First-principles data

| crystal | case | method | remark | Gibbs free energy change from the separated reactants to the fourth intermediate (an adduct) at 25 °C [kJ/mol] | Gibbs energy at 25 °C of the fifth transition state, in which the silicon–nitrogen bond breaks, measured from the separate reactants [kJ/mol] | product-complex free energy at 25 °C, referenced to the free reactants [kJ/mol] |
|---|---|---|---|---|---|---|
| Si–N bond cleavage in Si(NH2)F2-N(SiH3)2 (a silicon nitride cluster model) by HF2⁻ with NH4⁺ in aqueous solution | 3 further explicit waters, etchant at 1 mol/L, its parts already together, associative path | r2SCAN-D4/SMD//B3LYP-D4 | this method missed its lab check | -49.1 | -36.9 | -110.5 |